Simulation summary

[rVV10] As4Se7 (P-1): volume = 28 Å³ per atom
[DFT (PBEsol)] BSi2As (I-42d): volume = 16 Å³ per atom
[BEEF-vdW] Pb2CdSe2Te (P3m1): volume = 30 Å³ per atom
[HSE06 hybrid DFT] Ca2MgAu (Cmmm): volume = 28 Å³ per atom
[DFT (PBEsol)] HgZnSSe (R3m), (0001) in-plane biaxial strain of -0.5%: volume = 24 Å³ per atom
[PET-OMAD-S (machine-learned potential)] Pb4S2SeTe (I-4m2), under an applied pressure of 1 GPa: volume = 28 Å³ per atom
[DFT-LDA] Sr2CaPt3Si6 (C2/m): volume = 19 Å³ per atom
[r2SCAN meta-GGA] ZrTi3S8 (R-3m): volume = 21 Å³ per atom
[HSE06 hybrid DFT] Ti3NiRh2 (P4/mmm): volume = 14 Å³ per atom
[r2SCAN+rVV10] SrMg2Ag4 (I4/mmm): volume = 21 Å³ per atom
[PET-OMat-S+D3(BJ) (machine-learned potential)] In2Ga4AsP3Sb2 (C2): volume = 25 Å³ per atom
[PET-MAD-S 1.6 (machine-learned potential)] AgHg2AlS4 (I-42m): volume = 24 Å³ per atom